Calculated properties

With HISS, we obtain for tetragonal Cs₂TeI₄ (I4/mmm, tetragonal) an elastic stiffness coefficient c13 of 4.16 GPa, an elastic stiffness coefficient c33 of 11.24 GPa, an elastic stiffness coefficient c44 of 4.05 GPa, an isotropic Poisson ratio (VRH) of 0.248, a longitudinal acoustic velocity (polycrystalline average) of 1.730 km/s and a polycrystalline transverse sound velocity of 1.001 km/s.